Within rev-vdW-DF2//r2SCAN+rVV10, the reaction N-SiH2(NMe2)* + NH3 → N-SiH2(NH2)* + HNMe2 (co-reactant's ligand exchange; following N-H* + SiH2(NMe2)2 → N-SiH2(NMe2)* + HNMe2; the grafted Si is bonded to one NH of the surface) on β-Si3N4(0001) with 6.0 NH2 and 6.0 NH per nm² (1.50 nm² cell) (remark: not checked against measurements) is found to have an E_ads before reaction (negative = bound) of -0.27 eV, a reaction energy after byproduct desorption, relative to the separated reactants of 0.13 eV, an energy change on going from infinitely separated reactants to surface-bound products, before any desorb of -0.08 eV and an energy change on desorption of the product molecule (adsorbed → gas) of 0.21 eV. the step NH2* + O* → NH* + OH* on Mo5Si3(110) with Si termination was studied in r2SCAN+rVV10//rev-vdW-DF2 (remark: the same calculation in rev-vdW-DF2 missed its lab check), where its activation energy E_a (reference: reactants adsorbed separately) equals 1.96 eV. The point defect Er_Al in rhombohedral aluminum fluoride was studied in r²SCAN, where its Q_Bader(Er), q = 0 equals 2.40 e. Within HSE, the point defect Cr_C in diamond (carbon) (charge -1, spin 1/2, about D2d symmetry, nucleus: C with 4 C at 1.50 to 1.56 Å, 2.56 Å from the atom with the most spin, mean of 4 alike) is found to have an A_iso(¹³C) of 29.9 MHz, a ¹³C anisotropic hyperfine parameter b (A∥ = a + 2b) of 2.06 MHz, a spin density integrated over the atom's Voronoi cell of 0.014 electrons, a l = 0 projected spin population in the atom's PAW sphere of 0.004 electrons and a N_p↑ − N_p↓ in the atom's PAW sphere of 0.008 electrons. Within HSE06 (relaxed in HSE06), oxygen vacancy in amorphous mixed Ga–Sn oxide, metal ratio Ga:Sn = 1:1 (Fermi level at the conduction band minimum, against ½O2) (remark: a learned potential made the glass; not checked against measurements) is found to have a std. dev. of formation energy over sites, q = +2 of 0.83 eV. Within r²SCAN, the recoil ejection of S from the surface of initially bare Cu(111), then modified (added S: 18.2 per nm²) (kick along the outward normal to the S atom, which has 3 S-Cu bonds to the surface and is outermost, 0.66 nm² cell at 0 K) (remark: this method missed its lab check on differences between elements' cohesive energies) is found to have an unrelaxed removal energy of neutral S (all atoms fixed) of 4.68 eV. Within r2SCAN+rVV10//rev-vdW-DF2, single H atom on the Ir(111) surface bearing 2.5 MeC(NMe)2 per nm² (1.61 nm² cell, Me-amd: N,N'-dimethylacetamidinate) (remark: the same calculation in rev-vdW-DF2 missed its lab check on clean surfaces; the clean surface's cell may differ in width) is found to have a coverage-induced change in adsorption energy from the clean surface (positive if weaker) of 0.01 eV. Within r²SCAN, a Ga atom (bonded to 4 O; 3.53 Å from the defect) at an O vacancy with one H 3.4 Å away (charge +1; as H on metal; the missing O was bonded to 1 In and 3 Ga; the metals nearest to the vacant site are Ga at 1.8 Å, Ga at 2.0 Å, Ga at 2.2 Å, In at 2.7 Å and Ga at 3.3 Å) in amorphous In-Ga oxide (In:Ga = 1:2) (remark: such values missed their lab check; a learned potential made the glass) is found to have a C_Q(⁷¹Ga) of 26.6 MHz and an asymmetry parameter η of the electric field gradient tensor of 0.76.